Compound & Symmetry & Case & Method & Remark & Result \\
\hline
gaseous Ni(OH)(Me-amd) & - & name: (N,N'-dimethylacetamidinato)(hydroxo)nickel & binary-encounter-Bethe (BEB) theory on Hartree-Fock orbitals with an ωB97M-V threshold & not checked against measurements; Hartree-Fock's electronic state may differ from DFT's & Maxwellian electron-impact ionization rate coefficient at T$_{e}$ = 2 eV 5.6e-16 m³/s; Maxwellian electron-impact ionization rate coefficient at T$_{e}$ = 3 eV 3.6e-15 m³/s; Maxwellian electron-impact ionization rate coefficient at T$_{e}$ = 5 eV 2.1e-14 m³/s; Maxwellian electron-impact ionization rate coefficient at T$_{e}$ = 10 eV 1.1e-13 m³/s \\
HfO$_{2}$ with the monoclinic P21/c structure, Al acceptors on 6.25% of the cation sublattice, O-site vacancies (1.56%) providing charge compensation & - & on a (001) polar-phase template at -1% epitaxial strain, in its own energetically favored orientation, one Hf$_{30}$Al$_{2}$O$_{63}$ quasirandom configuration & r2SCAN+rVV10 & not checked against measurements & pseudocubic lattice parameter, shortest axis 4.948 Å; intermediate pseudo-cubic cell parameter 5.171 Å; pseudocubic long-axis length 5.280 Å \\
aqueous [Ce(HO2)(OH)(H2O)5]⁺ & - & distorted dodecahedral, doublet, ligand bound by 1 O and 1 OH, protonated at coordinated O; ligand, in any protonation state: peroxide & B3LYP-D4/C-PCM with no outer waters & - & internuclear distance between the most positively charged H and the O bonded to it 0.971 Å; zero-point vibrational energy 377.2 kJ/mol; cerium coordination number (CN) 8 \\
amorphous Ga2O3 & - & Ga atom (bonded to 5 O; 2.44 Å from the defect) at interstitial H (charge +1; as a hydroxyl; nearest metals Ga at 2.4 Å, Ga at 2.5 Å, Ga at 3.0 Å, Ga at 3.3 Å and Ga at 3.4 Å) & HSE06 on r2SCAN geometries & such values missed their lab check; a learned potential made the glass & C_Q(⁷¹Ga) 12.1 MHz \\
low-density amorphous InGaZnO$_{4}$ (4.75 g/cm³) & - & O atom (of a hydroxyl; neighbours Zn at 2.11 Å (which has 4 O), In at 2.24 Å (5 O), Zn at 2.25 Å (4 O); H at 0.975 Å; 0.98 Å from the defect) at interstitial H (charge +1; as a hydroxyl; nearest metals Zn at 2.4 Å, Zn at 2.4 Å, Ga at 2.7 Å, In at 2.9 Å and Zn at 3.4 Å) & r2SCAN with a full core hole & such values missed their lab check; a learned potential made the glass & defect-induced shift of the same atom's O K-edge onset 1.94 eV; centre-of-gravity shift of the O K-edge absorption spectrum with respect to the same atom in the defect-free cell 0.57 eV \\
a-Al$_{2}$O$_{3}$ functionalized with OH at 7.2 groups/nm² & - & C atom (bonded to 3 H and C; one of 3 alike) of intact adsorbed tBuOH, adsorption density 0.90 nm⁻² & r2SCAN ΔSCF on r2SCAN+rVV10 geometries & not checked against measurements; one small patch, and a learned potential made the glass; the surface is metastable, as it has a lower form & core-level C 1s binding-energy shift (relative to C bonded to 3 H and C in gaseous tBuOH) 0.36 eV; initial-state part of the C 1s shift (relative to C bonded to 3 H and C in gaseous tBuOH) 1.23 eV; final-state (screening) part of the C 1s shift (relative to C bonded to 3 H and C in gaseous tBuOH) -0.87 eV \\
near-interfacial V_O in an amorphous Al$_{2}$O$_{3}$/InGaZn$_{4}$O$_{7}$ bilayer, both layers amorphous & - & 0.2 Å into the amorphous Al2O3 from interface 1, at a site bonded to 1 Al + 1 Ga + 2 Zn, Fermi level at the VBM of amorphous InGaZn4O7, against O2 molecules & HISS & one site in one model; a nearby site is lower; a lower state of another sort isn't counted; not converged with the cell's size; a lower structure may be missing; not checked against measurements & defect formation energy in charge state +2 -1.00 eV \\
amorphous SiO$_{2}$ with 4.1 OH per 100 Å² of surface & - & HfI4 adsorbed, supercell area of 1.45 nm² & transition-state theory on optB88-vdW//r2SCAN+rVV10 & not checked against measurements; one patch of a glass that a learned potential made; the reference surface relaxed to a lower form; the slab has a lower form & activation energy of non-dissociative desorption at 250 °C (Arrhenius) 1.27 eV; log10 of the molecular desorption rate constant in s⁻¹ at 150 °C 3.4; log10 of the molecular desorption rate constant in s⁻¹ at 250 °C 6.3; log10 of the molecular desorption rate constant in s⁻¹ at 350 °C 8.3; log10 of the molecular desorption rate constant in s⁻¹ at 450 °C 9.7 \\
Pca2₁ HfO$_{2}$ with 6.25% Dy on cation sites, compensated by vacancies on 1.56% of O sites & - & zero stress, one Hf$_{30}$Dy$_{2}$O$_{63}$ special quasirandom structure (SQS) & r2SCAN+rVV10 & - & ε$_{r}$^S (static, mean) 21.1; static dielectric constant along the long a axis at fixed strain 18.7; static dielectric tensor component ε$_{22}$ at constant strain 22.4; static k value along the polar c axis at fixed strain 22.2 \\
a free-standing (111) film of 5 cation layers cut from polar orthorhombic (Pca21) ZrO2 & - & polar axis c, with 6 H2O taken up on each face per 46 Å² cell & r2SCAN+rVV10 & the same calculation in HSE06 missed its lab check; some molecules are loosely bound and turn easily; sensitive to the arrangement of H; the k-mesh can miss a band edge & E$_{vac}$ − E$_{VBM}$(bulk) at the positive polar surface 5.07 eV; depth of the bulk valence band maximum below the vacuum level of the negative polar face 7.82 eV \\
gaseous TaCl3(OtBu) & - & name: (tert-butoxo)trichlorotantalum & ωB97X-D3(BJ) & - & E$_{ZPE}$ 3.541 eV \\
amorphous HfO2 with 6.7 OH per nm² & - & reaction O-H* + HfCp(NMe2)3 → O-Hf(NMe2)3* + CpH (HfCp(NMe2)3 = (cyclopentadienyl)tris(dimethylamido)hafnium), 1.19 nm² cell & ωB97M-V//r2SCAN+rVV10 & not checked against measurements; one patch of a glass that a learned potential made; other bonds change too & reaction energy to the adsorbed products, relative to the separated reactants -0.84 eV; energy of the separated products relative to the separated reactants -0.30 eV; energy cost of desorbing the volatile by-product 0.54 eV \\
the reaction NH2* → NH* + H* on Mo(110) precovered with 12.5 NH per nm² & - & 1.12 nm² cell & harmonic transition-state theory on rev-vdW-DF2 & this method missed its lab check on clean surfaces' barriers; the layer rearranges into a higher form than its reference, and a lower one may exist; the barrier may be too high, as the path starts above the reactants' lowest state & log10(k$_{rev}$/s⁻¹) at 300 °C, per site at unit coverages 1.4 \\
bare (111) face of copper & - & reaction Si(nBu)(OH)3 → Si(nBu)(OH)2* + OH* (Si(nBu)(OH)3 = butyltrihydroxysilane), supercell area of 0.88 nm² & optB88-vdW//r2SCAN+rVV10 & r2SCAN+rVV10 missed its lab check on barriers & E$_{TS}$ − E(separated reactants) 0.45 eV \\
the gas-phase reaction AuCl(OH2) → AuCl + H2O & - & - & PBE0-D3(BJ) & this method missed its lab check & reaction enthalpy for bond cleavage at 298 K 110.0 kJ/mol; molar reaction entropy Δ_rS_m at 298 K and 1 bar 129 J/(mol K) \\
TiB$_{2}$ & P6/mmm & interstitial Ru atom (Ru$_\text{i}$) & optB86b-vdW on r2SCAN geometries & not checked against measurements; may not be converged with the cell's size & impurity formation energy of Ru with μ_Ru = E$_{bulk}$(Ru) 10.67 eV \\
amorphous multicomponent oxide with In, Ga and Zn cations in a mole ratio of 10:1:1 & - & O atom (bonded to 4 In; 3.30 Å from the defect) at an O vacancy (charge +2; the missing O was bonded to 3 In; nearest metals In at 1.9 Å, In at 2.2 Å, In at 2.6 Å, In at 3.5 Å and In at 3.7 Å) & r²SCAN & such values missed their lab check; a learned potential made the glass; the structure isn't a minimum in HSE06; includes a lasting rearrangement of the glass & ¹⁷O quadrupolar coupling constant C_Q -1.69 MHz; quadrupole asymmetry parameter η 0.46 \\
amorphous LaAlO$_{3}$ network & - & reaction La-O + H2O → La-OH + H-O of one molecule with one La-O bond, mean of representative bonds, n = 2 & r2SCAN on r2SCAN+rVV10 geometries & barely checked against measurements; a learned potential made the glass; probably about 0.2 eV too low, to judge by coupled cluster on molecules; the search is unsure in glasses with a metal; many such bonds gave no path; the molecule may have easier ways to react; at some sites the attacked bond doesn't fully break; at some sites a higher saddle may lie on the way & TS energy (relative to the isolated molecule and bare glass) 0.39 eV \\
Ge & Fd$\bar{3}$m & selenium on a germanium site at a coherent twin boundary (CTB) on (111), net charge 0 e & r2SCAN (VASP) & - & Bader charge of Se at the site nearest the fault plane -0.5 e; minimum Se–Ge separation for the site nearest the fault plane 2.619 Å; off-center displacement of Se at the site closest to the fault plane 0.02 Å; QTAIM charge of Se at a site remote from the fault -0.5 e; shortest Se–Ge bond length far from the fault 2.626 Å; Se off-site displacement (far from the fault plane) 0.00 Å \\
(Ga, La)-codoped w-AlN with Ga on 12.5% and La on 12.5% of cation sites & - & zero stress, one Al$_{36}$Ga$_{6}$La$_{6}$N$_{48}$ special quasirandom structure (SQS) & HSE06 & not checked against measurements & cell parameter a 3.220 Å; lattice constant c 5.157 Å \\
Mo-substituted orthorhombic Pca2_1 ZrO$_{2}$ (Mo on 6.25% of cation sites) compensated by vacancies on 3.12% of cation sites & - & zero stress, one Zr$_{29}$Mo$_{2}$O$_{64}$ special quasirandom structure (SQS) & r2SCAN+rVV10 & - & mean Born charge of molybdenum 6.49 e; mean Born charge of zirconium 5.41 e; mean Born charge of oxygen -2.66 e \\
isolated neutral He–Tc diatomic system & - & unrestricted formalism, lowest electronic state obtained & scalar-relativistic r2SCAN & - & expectation value of S² at a separation of 1.3 Å 3.75; expectation value of S² at a separation of 1.4 Å 3.75; expectation value of S² at a separation of 1.5 Å 3.75; expectation value of S² at a separation of 1.6 Å 8.76; expectation value of S² at a separation of 1.8 Å 8.76; expectation value of S² at a separation of 2 Å 8.76 \\
Si & - & C-In pair (C$_\text{i}$–In$_\text{Si}$), charge 0, spin 1/2, about Cs symmetry, nucleus: Si with 4 Si at 2.32 to 2.36 Å, 3.36 Å from the atom with the most spin, mean of 2 alike & HSE06 & sensitive to the k-mesh & local spin population from Voronoi analysis 0.043 electrons; s-projected spin magnetization within the atom's PAW sphere 0.005 electrons; N$_{p}$↑ − N$_{p}$↓ in the atom's PAW sphere 0.018 electrons; d contribution to the site's PAW-sphere spin magnetisation 0.001 electrons \\
interstitial O near the interface of SiO2 on Si3N4 & - & 5.5 Å into the amorphous SiO2 from interface 1, bonded to 2 Si at charge 0, bonded to 2 Si at charge -2 & HSE06 & one site in one model; a metastable level; not converged with the cell's size; its depth differs with its charge; this method missed its lab check & (-1/-2) charge transition level above the a-Si$_{3}$N$_{4}$ VBM 1.58 eV; conduction band minimum of amorphous Si$_{3}$N$_{4}$ minus the (-1/-2) charge transition level 2.86 eV; (-1/-2) charge transition level above the a-SiO$_{2}$ VBM 3.97 eV; conduction band minimum of amorphous SiO$_{2}$ minus the (-1/-2) charge transition level 3.50 eV \\
gaseous Ge(vinyl)2⁻ & - & doublet, anion of: divinylgermanium & ωB97X-D3(BJ) & - & E$_{ZPE}$ 2.221 eV \\
Ru(CH$_{2}$CHCHCH) on Ru(10$\bar{1}$1) & - & - & rev-vdW-DF2 & this method missed its lab check & formation energy with Ru(s), CH$_{4}$(g) and H$_{2}$(g) as reference states 3.30 eV \\
Rh(acac)(CO)2 adsorbed on Si-terminated MnP-type RhSi(011) (axes b < a < c) & - & acac: acetylacetonate & rev-vdW-DF2 & - & nearest surface Si distance from adsorbate Rh 2.35 Å; shortest bond from adsorbate Rh to surface Rh 2.71 Å; nearest surface Si distance from adsorbate O 1.71 Å; nearest surface Rh distance from adsorbate C 2.03 Å; maximum C–C bond distance in the adsorbate 1.50 Å; d(Rh–O) in the adsorbate 2.25 Å \\
oxygen ad-atom on a free-standing MoSi$_{2}$N$_{4}$ sheet one layer thick & - & - & rev-vdW-DF2 & such values missed their lab check & charge-state transition level (0/-1) referenced to the VBM 0.51 eV; charge-state transition level (0/-1) under the CBM 1.25 eV; position of the 0/-1 defect transition level relative to E$_{vac}$ -5.07 eV \\
removal of one neutral hydrogen atom from gaseous YH$_{2}$(OH)⁻ to leave YH(OH)⁻ & - & - & ωB97M-V//ωB97X-D3(BJ) & not checked against measurements & dissociation energy (T = 0 K) 2.85 eV \\
Pca2₁ ZrO$_{2}$ with 12.5% Yb on cation sites, compensated by vacancies on 3.12% of O sites & - & no applied stress, random alloy modelled by one Zr$_{28}$Yb$_{4}$O$_{62}$ SQS, single-domain, axis convention: 1 the longest axis, 3 parallel to P on the fluorite-referenced branch & r2SCAN+rVV10 & - & clamped-ion component C33 of the elastic tensor 421 GPa \\
[Hg(C$_{2}$H$_{5}$NO$_{2}$)(OH)(H$_{2}$O)]+ (solvent: water) & - & seesaw, singlet, ligand bound by 1 amine N and 1 carboxyl O, protonated at carboxyl O; ligand, in any protonation state: glycinate & B3LYP-D4/C-PCM with 12 explicit outer waters & - & average bond distance between Hg and the amine N of the ligand 2.117 Å; average Hg–O(carboxyl) bond length 2.690 Å; mean bond length ⟨Hg–OH⟩ 2.027 Å; Hg–water bond distance (avg.) 2.708 Å; number of H-bonds donated by the solute to the outer waters 6; no. of H-bonds accepted from outer H₂O 4 \\
clean (110) surface of tungsten in comparison with amorphous SiO$_{2}$ bearing 4.1 OH per square nanometer & - & initial uptake of tetrakis(dimethylamido)zirconium after the inhibitor acetylacetone (enol) (100 Pa; a layer with a one-molecule gap in each cell wherever it stays), precursor pressure of 10 Pa & transition-state theory on rev-vdW-DF2//r2SCAN+rVV10 (no better than guessing on published processes) & this method missed its lab check on sticking probabilities; first steps on ideal surfaces, not a film's selectivity; one patch of a glass that a learned potential made; the slab has a lower form; this approach missed its lab check on selectivity; uptake on SiO2 may be too high; uptake on W(110) is rough & log10 of the relative uptake rate on W(110) versus SiO$_{2}$ at 150 °C -6.2; log10 of the relative uptake rate on W(110) versus SiO$_{2}$ at 250 °C -7.1; log10 of the relative uptake rate on W(110) versus SiO$_{2}$ at 350 °C -7.7 \\